First-principles data

r2SCAN+rVV10//rev-vdW-DF2 gives CO adsorbed on Mo(321) precovered with 10.8 N per nm² (1.11 nm² cell) (remark: the same calculation in rev-vdW-DF2 missed its lab check on clean surfaces; the surface itself rearranges; the layer rearranges into a lower form than its reference; the search may have missed a lower arrangement of the layer) a ΔE_ads (negative for stable adsorption) of -1.77 eV and a shift in adsorption energy vs. the clean surface (positive if weaker) of 0.65 eV.
optB88-vdW//rev-vdW-DF2 predicts that NO on the Ru/Si-terminated CsCl-type RuSi(110) surface (remark: the same calculation in rev-vdW-DF2 missed its lab check) has a ΔE_ads (negative for stable adsorption) of -1.97 eV and a reaction energy to form it from the gases NH3, H2O and H2 of 2.13 eV.
ωB97M-V//r2SCAN+rVV10 gives TiCl4 adsorbate on a hydroxylated In2O3(111) surface (bixbyite structure) with a bridging OH coverage of 3.4 per nm² (molecular adsorption, coverage 0.56 nm⁻²) (remark: not checked against measurements; a bond of the surface opens) a binding energy to the surface (negative if bound) of -2.99 eV.
RPBE-D3//r2SCAN+rVV10 predicts that the β-Si3N4(0001) surface bearing 6.0 OH and 6.0 NH per nm², with adsorbed PH3 (molecular adsorption, coverage 0.67 nm⁻²) (remark: not checked against measurements; the surface is metastable, as it has a lower form) has a binding energy to the surface (negative if bound) of -0.28 eV.
rev-vdW-DF2//r2SCAN+rVV10 gives H2 adsorbed on the α-cristobalite SiO2 (101) surface (4.9 single silanols nm⁻²) (molecular adsorption, coverage 0.61 nm⁻²) (remark: the same calculation in r2SCAN+rVV10 missed its lab check) a binding energy to the surface (negative if bound) of -0.07 eV.
RPBE//rev-vdW-DF2 gives NH3 on NH-precovered Rh(111) (7.9 NH/nm²) (1.01 nm² surface supercell) (remark: the same calculation in rev-vdW-DF2 missed its lab check on clean surfaces) a ΔE_ads (negative for stable adsorption) of -0.03 eV.
HSE06-D3//r2SCAN+rVV10 gives BuPO3H2 adsorbed on bare Cu2O(111) (molecular adsorption, coverage 0.81 nm⁻²) (remark: not checked against measurements) a binding energy to the surface (negative if bound) of -2.78 eV.
RPBE-D3//r2SCAN+rVV10 predicts that C2H6 on fluorinated wurtzite ZnO(10-10), surface F density 11.9 × 10¹⁴ cm⁻² (molecular adsorption, coverage 0.75 nm⁻²) (remark: not checked against measurements; the surface is metastable, as it has a lower form) has a binding energy to the surface (negative if bound) of -0.28 eV.
optB88-vdW//rev-vdW-DF2 gives SiBr3Cl on Si-terminated NbSi2(10-12) (remark: the same calculation in rev-vdW-DF2 missed its lab check) a ΔE_ads (negative for stable adsorption) of -0.62 eV and a ΔE_f [HCl(g)/SiH4(g)/HBr(g)/H2(g) reference] of -3.74 eV.
RPBE-D3//r2SCAN+rVV10 predicts that AlMe3 adsorbed on bare amorphous HfO2 (coverage 0.84 per nm², intact) (remark: not checked against measurements; one small patch, and a learned potential made the glass; counts from the monomer, though the vapour can be largely dimers) has a binding energy to the surface (negative if bound) of -1.89 eV.
RPBE//rev-vdW-DF2 gives C2H4 on Si-terminated TaSi2(10-12) (remark: the same calculation in rev-vdW-DF2 missed its lab check) a ΔE_ads (negative for stable adsorption) of -0.36 eV and a formation energy relative to CH4(g) and H2(g) of 2.06 eV.
r2SCAN+rVV10 gives GaEt3 adsorbed on Si(100)-(2×1), with one NH2 and one H on each dimer, and every NH2 on the same side of the row (coverage 0.85 per nm², intact) (remark: not checked against measurements) a binding energy to the surface (negative if bound) of -1.11 eV.
optB88-vdW//rev-vdW-DF2 gives Ru(C2H5)Cp(CO)2 adsorbed on Ru(0001) precovered with 1.9 (Cp) per nm² (1.59 nm² cell) (remark: the same calculation in rev-vdW-DF2 missed its lab check on clean surfaces) a ΔE_ads (negative for stable adsorption) of -2.70 eV and a shift in adsorption energy vs. the clean surface (positive if weaker) of -0.06 eV.
r2SCAN+rVV10//rev-vdW-DF2 predicts that CH3NCH2 adsorbed on Si-terminated PtSi(011) (axes b < a < c) (remark: the same calculation in rev-vdW-DF2 missed its lab check) has a ΔE_ads (negative for stable adsorption) of -2.29 eV and a reaction energy to form it from the gases CH4, NH3 and H2 of 1.20 eV.
RPA+rSE@PBEsol//r2SCAN+rVV10 gives SiH4 adsorbed on OH-terminated amorphous Al2O3 (7.2 OH nm⁻²) (molecular adsorption, coverage 0.90 nm⁻²) (remark: not checked against measurements; one small patch, and a learned potential made the glass; the surface is metastable, as it has a lower form; a bond of the surface opens) a binding energy to the surface (negative if bound) of -0.43 eV.
HSE06-D3//r2SCAN+rVV10 gives H2S adsorbed on the fluorinated m-ZrO2(-111) surface with a surface F density of 18.0 nm⁻² (molecular adsorption, coverage 0.75 nm⁻²) (remark: not checked against measurements; the surface is metastable, as it has a lower form; a bond of the surface opens) a binding energy to the surface (negative if bound) of -0.74 eV.
rev-vdW-DF2 gives WOCl4 adsorbed on bare W(110) (coverage 0.88 per nm², intact) (remark: the same calculation in r2SCAN+rVV10 missed its lab check; partly dissociated, with a bond stretched by over 18%; at best metastable, as a reacted form is lower in r2SCAN+rVV10) a binding energy to the surface (negative if bound) of -4.74 eV.
HSE06-D3//r2SCAN+rVV10 predicts that Ru(EtCp)2 adsorbed on a free monolayer of WSe2 (molecular adsorption, coverage 0.66 nm⁻²) (remark: not checked against measurements) has a binding energy to the surface (negative if bound) of -1.07 eV.
r2SCAN+rVV10 gives the H2S/monoclinic WO3(001) adsorption system, bare surface (molecular adsorption, coverage 0.92 nm⁻²) (remark: not checked against measurements) a binding energy to the surface (negative if bound) of -0.88 eV.
r2SCAN+rVV10 predicts that hexafluoroacetylacetone (enol) adsorbed on 4H-SiC(0001), with one OH on each top Si atom (molecular adsorption, coverage 1.02 nm⁻²) (remark: not checked against measurements; an idealized termination) has a binding energy to the surface (negative if bound) of -0.71 eV.
optB88-vdW predicts that HCOOH on clean C54-TiSi2(001) (molecular adsorption, coverage 0.64 nm⁻²) (remark: not checked against measurements; the thin slab distorts; the surface is metastable, as it has a lower form) has a binding energy to the surface (negative if bound) of -2.08 eV.
RPBE-D3//r2SCAN+rVV10 predicts that InMe3 adsorbed on fluorinated anatase TiO2(101), with 5.2 terminal F and 5.2 bridging F per nm² (molecular adsorption, coverage 0.86 nm⁻²) (remark: not checked against measurements; its spin isn't that in which it was relaxed; the gap nearly closes, so it's sensitive to the cell and method; at best metastable, as a reacted form is lower in r2SCAN+rVV10) has a binding energy to the surface (negative if bound) of -0.57 eV.
rev-vdW-DF2 predicts that MoOCl2 on Si-terminated hexagonal MoSi2(10-11) (remark: this method missed its lab check) has a ΔE_ads (negative for stable adsorption) of -4.34 eV and a formation energy (reference phases: Mo(s), HCl(g), H2O(g), H2(g)) of -3.26 eV.
rev-vdW-DF2 predicts that BBr3 adsorbed on bare Cu(111) (coverage 1.14 per nm², intact) (remark: the same calculation in r2SCAN+rVV10 missed its lab check; at best metastable, as a reacted form is lower in r2SCAN+rVV10) has a binding energy to the surface (negative if bound) of -0.97 eV.
vdW-DF2 predicts that InMe3 adsorbed on TiN(111), with a full layer of O in the places of the next N, and H on one O in three (molecular adsorption, coverage 1.08 nm⁻²) (remark: not checked against measurements; an idealized termination) has a binding energy to the surface (negative if bound) of -0.93 eV.
ωB97M-V//r2SCAN+rVV10 gives BuSH adsorbed on a free monolayer of MoS2 (molecular adsorption, coverage 0.72 nm⁻²) (remark: not checked against measurements) a binding energy to the surface (negative if bound) of -0.58 eV.
HSE06-D3//r2SCAN+rVV10 predicts that C2H4 on Si0.5Ge0.5(100)-(2×1):Cl, one Cl on every dimer atom (molecular adsorption, coverage 0.82 nm⁻²) (remark: not checked against measurements; one random arrangement of the alloy; at best metastable, as a reacted form is lower in r2SCAN+rVV10) has a binding energy to the surface (negative if bound) of -0.18 eV.
RPBE//rev-vdW-DF2 gives Al(CH3)Br2 on Al-terminated Al3Ti(110) (remark: the same calculation in rev-vdW-DF2 missed its lab check) a ΔE_ads (negative for stable adsorption) of -0.99 eV and a formation energy (reference phases: Al(s), HBr(g), CH4(g), H2(g)) of -2.42 eV.
HSE06-D3//r2SCAN+rVV10 predicts that PH3 adsorbed on H-terminated Ge(100)-(2×1) with one H per dimer atom (molecular adsorption, coverage 0.78 nm⁻²) (remark: not checked against measurements) has a binding energy to the surface (negative if bound) of -0.34 eV.
RPBE-D3//r2SCAN+rVV10 gives BuOH adsorbed on bare α-MoO3(010) (molecular adsorption, coverage 0.77 nm⁻²) a binding energy to the surface (negative if bound) of -0.38 eV.
optB88-vdW//rev-vdW-DF2 gives cyclopentadiene adsorbed on Al/Ir-terminated IrAl(110) (remark: the same calculation in rev-vdW-DF2 missed its lab check) a ΔE_ads (negative for stable adsorption) of -1.87 eV and a formation energy relative to CH4(g) and H2(g) of 4.11 eV.
r2SCAN+rVV10//rev-vdW-DF2 predicts that SiHCl3(ads) on TiSi(210) (Si-term., b < c < a) (remark: the same calculation in rev-vdW-DF2 missed its lab check; some starts fell apart, so it may be short-lived) has a ΔE_ads (negative for stable adsorption) of -1.39 eV and a reaction energy to form it from the gases HCl, SiH4 and H2 of -3.93 eV.